Calculated properties

amorphous InGaZnO<sub>4</sub> quenched at 3 K/ps, Ga atom (bonded to 4 O; 3.78 Å from the defect) at an O vacancy holding one H (charge +1; as H on metal; the missing O was bonded to 3 In and 1 Zn; nearest metals Zn at 2.0 Å, In at 2.0 Å, In at 2.7 Å, In at 3.1 Å and Ga at 3.3 Å); r²SCAN (remark: not checked against measurements; a learned potential made the glass; without the cell's charged background, about 0.2 eV higher per unit of positive charge; with the core hole its sign may differ); initial-state Ga 1s binding-energy shift (relative to its element's mean in the defect-free film) -0.05 eV; initial-state Ga 1s binding-energy shift (relative to the same atom without the defect) 0.01 eV